| Crystal | Symmetry | Case | measured | Functional | Remark | Electron effective mass [m_0] |
|---|---|---|---|---|---|---|
| tetragonal zirconium oxysulfide | P4/nmm | (110) plane strained biaxially by -3.6%, remaining dimensions unchanged | - | LDA | - | 0.38 |
| 10H-silicon carbide | P3m1 | under uniaxial strain of +2.4% in the [1-100] direction | unstrained SiC (α, wurtzite, P63mc): electron mass = 0.6 m_e | GFN1-xTB (tight binding) | - | 0.61 |
| tetragonal PbAs2Ta2O9 | I4/mmm | - | - | PBE | - | 0.48 |
| tetragonal hafnium oxide | P4_2/nmc | at 8 GPa | - | PBEsol | - | 0.82 |
| LiAlHf2O6 | P4/mmm | - | - | r2SCAN | - | 0.33 |
| tetragonal LuNaSSe | I4_1md | - | - | PBE | - | 0.37 |
| B1 magnesium selenide | - | - | - | PW91 | - | 0.28 |
| monoclinic ordered Zn0.5Cd0.5In2Se4 | C2 | - | - | PBEsol | - | 0.10 |
| hexagonal RbInSiO4 | P6_3 | - | - | LDA | - | 0.47 |
| CdZnTe2 | P3m1 | - | - | PBE+D3(BJ) | - | 0.08 |
| rhombohedral ordered Mg0.5Zn0.5O | R3m | at 8 GPa | - | PBE | - | 0.25 |
| trigonal InGaAlN3 | P3m1 | - | - | PBE | - | 0.27 |
| silicon phosphide | - | free-standing 2D crystal | - | r2SCAN | doubtful | 0.26 |
| monoclinic CuAlW2O8 | C2/c | - | - | r2SCAN | - | 1.57 |
| tetragonal KNiPS4 | P4_2/mnm | (001) plane strained biaxially by +3%, remaining dimensions unchanged | - | PBE | - | 1.42 |
| orthorhombic SrPbZr2O6 | Pmm2 | at 2.5 GPa | - | PBE | doubtful | 1.22 |